{"compound": "gaseous SiH3(NCO)⁺", "system": "doublet, cation of: (isocyanato)silane", "method": "ωB97X-D3(BJ)", "highest Hirshfeld spin population among the hydrogen atoms": 0.09, "Hirshfeld spin population on the isocyanato ligand": 0.83}